Computed values

the aqueous oxidation of the Ge-Si bond of Ge(SiH3)(OH)2-SiH3 (a cluster model of SiGe) by HO2⁻, no further explicit waters, etchant at 1 mol/L, multistep oxidation by ωB97M-V/C-PCM//B3LYP-D4 (remark: this method missed its lab check; no saddle was found, so a constrained structure stands in for it; with so few waters the separated reactants lie too high, so the etchant seems too reactive) -> Gibbs energy at 25 °C of the second transition state, where the germanium–silicon bond breaks, referenced to infinitely separated reactants -56.5 kJ mol⁻¹
HF-covered AlN(10-10) (9.7 HF/nm², initially bare), 0.93 nm² surface cell by r2SCAN+rVV10 (remark: a rebuilt layer, which a real surface needn't reach; from a provisional projection) -> mean ICOHP of the intact Al–N back bonds before modification, for surface Al bonded to 1 F of the added atoms -6.19 eV, back-bond strength as mean ICOHP after modification, intact Al–N bonds of surface Al bonded to 1 added F -5.67 eV
pristine Co(0001), Cl atom (bonded to 3 Co of the surface) of reacted MoO2Cl2 (split into ClMoO2 (on Co) and Cl (on Co)), coverage 1.19 × 10¹⁴ cm⁻² by RPBE ΔSCF on r2SCAN+rVV10 geometries (remark: its lab check passed, but had no case like this; other products may be lower) -> Cl 2p3/2 core-level binding energy relative to EF (calibrated against one experimental peak) 198.63 eV
one He atom on free-standing pristine monolayer 1T-HfS2 by HSE06-D3(BJ) on r2SCAN+rVV10 geometries (remark: r2SCAN+rVV10 missed its lab check on the few such cases measured; bonds of the sheet break open; partly strain, at r2SCAN+rVV10's lattice constant) -> energy of the penetration transition state with respect to the free gas 3.49 eV, activation energy for permeation from the physisorbed state 3.51 eV
isolated neutral H–S diatomic system, lowest-energy electronic solution found, head-on encounter, energy as ECM by scalar-relativistic CCSD(T) (remark: not checked against measurements) -> distance of closest approach r0 at E = 1000 eV 0.1177 Å, distance of closest approach r0 at E = 3000 eV 0.0543 Å
hexagonal Ru (ruthenium) in P63/mmc, #194, slip by 1/3[1-100] on (0001) by r²SCAN -> modulus of the Burgers vector for this slip 1.561 Å
cubic GaSb (gallium antimonide) in F-43m, #216, Sn on Sb's site at the antiphase boundary on (110), q = -1 by r2SCAN (VASP) -> Bader charge on Sn at the site closest to the fault plane 0.1 e, distance from Sn on the site closest to the fault plane to its nearest Ga neighbor 2.610 Å, Sn off-site displacement (site nearest the fault plane) 0.02 Å, Bader charge of Sn far from the fault 0.0 e, smallest tin–gallium separation well away from the fault 2.599 Å, distance of the Sn atom from its ideal site in the bulk-like region far from the fault 0.00 Å
surface reaction SiCl_ads → Cl_ads + Si_ads on the Si termination of IrSi(011) (unit cell with b < a < c) by harmonic transition-state theory on r2SCAN+rVV10//rev-vdW-DF2 (remark: the same calculation in rev-vdW-DF2 missed its lab check on barriers; the saddle is mainly another motion than the bond's breaking) -> base-10 logarithm of the forward reaction rate constant in s⁻¹ at 200 °C 7.3, base-10 logarithm of the forward reaction rate constant in s⁻¹ at 300 °C 8.2, base-10 logarithm of the forward reaction rate constant in s⁻¹ at 400 °C 8.9, 300 °C reverse rate constant per site at unit coverages, log10(k/s⁻¹) 6.0
HfZrO4 in Pc, Pt on Hf's site, net spin 1 μB at charge +1 and 0 μB at charge 0 by HISS (remark: the host also self-traps holes; such barriers missed their lab check, and real ones can be far lower) -> Marcus barrier for valence-band hole capture by the 0 charge state 0.02 eV
hexagonal VN (vanadium nitride) in P-6m2, #187, vacancy-mediated Ru diffusion, on the V sublattice, in a pair with one V vacancy by PBEsol on r2SCAN geometries (remark: not checked against measurements; activation energies built on it missed their lab check) -> Em along [001] 3.04 eV, upper bound on the barrier to 3D long-range migration, Em 3.56 eV, highest transition-state energy among the impurity hops, referenced to the ground-state impurity–vacancy complex 1.45 eV
orthorhombic ZrSi (zirconium monosilicide) in Cmcm, #63, Zr_i, forcing a single Si atom off its regular site by RPBE + defect scattering theory (remark: not checked against measurements; may not be converged with the cell's size; less reliable, as a host atom has left its site) -> direction-averaged residual resistivity per atomic percent in the dilute limit 73.2 μΩ cm per at.%
CO2* → CO* + O* on Mo(110) by rev-vdW-DF2 (remark: not checked against measurements) -> reaction energy relative to isolated adsorbed species, without coadsorbate interactions -1.47 eV